r2SCAN+rVV10 gives a Ru atom (in a molecule with no bond to the surface; bonded to 10 C) of intact adsorbed RuCp2 on OH-terminated amorphous InGaZnO4 (6.9 OH nm⁻²) (coverage 0.86 × 10¹⁴ cm⁻²) (remark: one small patch, and a learned potential made the glass; the surface is metastable, as it has a lower form) a shortest bond length Ru-C of 2.17 Å, a longest bond length Ru-C of 2.20 Å and a height above the adsorbate-free surface's top heavy atom of 1.9 Å.